Calculated properties

| Compound | Case | Functional | Remark | Result |
|---|---|---|---|---|
| H-terminated Si0.5Ge0.5(100)-(2×1) (one H per dimer atom) after addition of 3.3 HF per nm² | recoil ejection of F from the surface, outward normal impulse on an outermost fluorine atom bound to 1 surface silicon atom, 1.22 nm² simulation cell at 0 K | RPBE on r2SCAN geometries | not checked against measurements | frozen-atom removal energy (to take neutral F far away with every atom frozen) 6.38 eV |
| reconstructed amorphous SiO2 with OH, plus 1.4 HCl per nm² | recoil ejection of H2O from the surface, H2O kicked as a whole along the outward surface normal, no covalent bonds to the surface, O 2.30 Å below the highest atom, 1.45 nm² cell, 0 K | RPBE on r2SCAN geometries | not checked against measurements; a learned potential made the glass | frozen-atom removal energy (to take neutral H2O far away with every atom frozen) 0.49 eV |
| clean Si(100)-p(2×2) buckled-dimer surface after addition of 5.1 F atoms per nm² | recoil ejection of SiF from the surface, SiF recoiling as a unit along the outward normal, bound to the surface by 3 Si–Si bonds, its Si initially 1.51 Å below the uppermost atom, 1.18 nm² supercell at 0 K | r2SCAN+rVV10 on r2SCAN geometries | the same calculation in r2SCAN missed its lab check on differences between elements' cohesive energies | frozen-atom removal energy (to take neutral SiF far away with every atom frozen) 6.32 eV |
| Ge(100)-(2×1) with one SH and one H on each dimer, all SH on the same side of the dimer row | recoil ejection of GeH from the surface, GeH recoiling as a unit along the outward normal, bound to the surface by 3 Ge–Ge bonds, its Ge initially 2.34 Å below the uppermost atom, 1.28 nm² supercell at 0 K | HSE06 on r2SCAN geometries | the same calculation in r2SCAN missed its lab check on differences between elements' cohesive energies | frozen-atom removal energy (to take neutral GeH far away with every atom frozen) 5.80 eV |
| bixbyite-structure In2O3(111) carrying 3.4 bridging F per square nanometre after fluorination | recoil ejection of F from the surface, θ = 50° from the outward normal, φ random over open azimuths, highest atom F with 2 F-In surface bonds, 1.78 nm² cell, T = 0 K | HSE06 on r2SCAN geometries | not checked against measurements | frozen-atom removal energy (to take neutral F far away with every atom frozen) 5.11 eV |
| monoclinic HfO2(-111), starting from the bare surface, with 2 Cl put in place of O at 5.3 per nm² | recoil ejection of HfCl3 from the surface, surface-normal impulse toward the vacuum on all of HfCl3, linked to the slab by 3 Hf–Cl bonds, its Hf located 1.59 Å below the uppermost atom, 1.31 nm² cell at 0 K | r2SCAN+rVV10 on r2SCAN geometries | not checked against measurements | frozen-atom removal energy (to take neutral HfCl3 far away with every atom frozen) 6.70 eV |
| initially bare Al(111), then modified (added O: 7.3 per nm²) | recoil ejection of O from the surface, kick along the outward normal to the O atom, which has 3 O-Al bonds to the surface and is outermost, 0.83 nm² cell at 0 K | r2SCAN+rVV10 on r2SCAN geometries | the same calculation in r2SCAN missed its lab check on differences between elements' cohesive energies | frozen-atom removal energy (to take neutral O far away with every atom frozen) 8.35 eV |
| initially bare Cu(111), then modified (added F: 6.1 per nm²) | recoil ejection of Cu from the surface, kick along the outward normal to the Cu atom, which has 9 Cu-Cu and 1 Cu-F bonds to the surface and lies 1.44 Å below the highest atom, 0.66 nm² cell at 0 K | RPBE on r2SCAN geometries | the same calculation in r2SCAN missed its lab check on differences between elements' cohesive energies | frozen-atom removal energy (to take neutral Cu far away with every atom frozen) 3.20 eV |
| reconstructed amorphous InGaZnO4 with OH, plus 3.4 HF per nm² | recoil ejection of ZnF from the surface, kick along the outward normal to the entire ZnF group with the ligands it shares with neighbours, 3 Zn–O and 1 F–Zn surface bonds, Zn 1.29 Å beneath the top atom, cell area 1.16 nm², 0 K | RPBE on r2SCAN geometries | not checked against measurements; a learned potential made the glass | frozen-atom removal energy (to take neutral ZnF far away with every atom frozen) 5.82 eV |
| initially bare Mo(110), then modified (added H: 7.2 per nm²) | recoil ejection of H from the surface, kick along the outward normal to the H atom, which has 3 H-Mo bonds to the surface and is outermost, 0.84 nm² cell at 0 K | RPBE on r2SCAN geometries | the same calculation in r2SCAN missed its lab check on differences between elements' cohesive energies | frozen-atom removal energy (to take neutral H far away with every atom frozen) 2.95 eV |
| TiN(100) with 3 F substituted for each N at 2.8 per nm², from the bare surface | recoil ejection of Ti from the surface, outward kick perpendicular to the surface on the Ti atom (1 Ti-N plus 4 Ti-F surface bonds, 0.20 Å below the top atom), 0.71 nm² supercell at 0 K | DFT-r2SCAN | not checked against measurements; the free atom's calculated spin isn't the real one's | frozen-atom removal energy (to take neutral Ti far away with every atom frozen) 10.69 eV |
| restructured form of amorphous Al2O3 with OH, subsequently with OH swapped for Cl at 5.4/nm² | recoil ejection of AlCl from the surface, kick along the outward normal to the group fragment of 1 Al and 1 Cl as a whole with ligands that it shared with its neighbours, which has 3 Al-O and 1 Cl-Al bonds to the surface and whose Al lies 3.80 Å below the highest atom, 1.11 nm² cell at 0 K | DFT-r2SCAN | not checked against measurements; a learned potential made the glass | frozen-atom removal energy (to take neutral fragment of 1 Al and 1 Cl far away with every atom frozen) 12.27 eV |